Computed values

The etch reaction ScF3(s) + 2 PEt3(g) → ScF3(PEt3)2(g) of ScF<sub>3</sub> (bulk) [Pm-3m] was studied in HSE06-D3(BJ)//r2SCAN+rVV10 (remark: only r2SCAN+rVV10 has a lab check's verdict), where its energy change of the overall reaction per etched atom equals 1.28 eV.